{"formula": "CaLa2Pd9", "sg": "R-3m", "xc": "r²SCAN", "reflectivity at 450 nm [%]": 49, "reflectivity at 550 nm [%]": 52, "reflectivity at 633 nm [%]": 59, "reflectivity at 650 nm [%]": 59}
{"formula": "Co2TeY2", "sg": "No. 194", "xc": "r²SCAN", "5p orbital population per Te atom (occupied states)": 4.6, "mean energy of the filled tellurium 5p states measured from the Fermi level [eV]": -3.33}
{"formula": "Al3Ge2Mg3Pt", "sg": "No. 189", "xc": "r²SCAN", "plasma energy ħω_p [eV]": 4.29, "Fermi velocity vF (rms) [×10⁵ m/s]": 8.15, "ρ0 × λ [×10⁻¹⁶ Ω m²]": 23.1, "minimum unscreened plasma frequency [eV]": 3.72, "plasma frequency along the direction where it is highest [eV]": 5.25, "resistivity × MFP along the best axis [×10⁻¹⁶ Ω m²]": 17.0}
{"formula": "Cs3Dy2PmTe6", "sg": "No. 12", "xc": "r²SCAN+rVV10", "cell volume per atom [A^3/atom]": 39.3}
{"formula": "FeNiRhTa", "sg": "No. 47", "xc": "r²SCAN", "4d orbital population per Rh atom (occupied states)": 8.3, "mean energy of the filled rhodium 4d states measured from the Fermi level [eV]": -3.58}
{"formula": "PSiZn", "sg": "No. 8", "xc": "r²SCAN+rVV10", "lightness (L*)": 67, "CIE a*": 1, "CIELAB b*": -5, "C* (CIELAB color)": 5}
{"formula": "Au8MgPd2", "sg": "No. 71", "xc": "r²SCAN", "cell volume per atom [A^3/atom]": 17.6}
{"formula": "FeMgMo3O14V", "sg": "No. 4", "xc": "r²SCAN+U", "electron mass parallel to the b-axis [m₀]": 8.8, "electron effective mass along [101] [m₀]": 15}
{"formula": "TlFeF6", "sg": "P-31c", "xc": "r²SCAN+U", "convex hull distance ΔE_hull [meV/atom]": 29, "ρ [g/cc]": 5.66, "heat of formation with spin-orbit effects included [eV atom⁻¹]": -2.283}
{"formula": "La2Ru3Si", "sg": "R-3m", "xc": "r²SCAN", "formation energy per atom [eV atom⁻¹]": -0.44}
{"formula": "F6MgO2V2", "sg": "No. 1", "xc": "r²SCAN+U", "magnetization [T]": 0.16}
{"formula": "Hf3Pd3Sb4", "sg": "No. 220", "xc": "r²SCAN", "shear elastic modulus [GPa]": 49.9, "E-modulus [GPa]": 133, "Poisson's ratio": 0.33, "ρ [g/cc]": 10.8, "bulk modulus −V(∂P/∂V) [GPa]": 128, "AU": 0.03}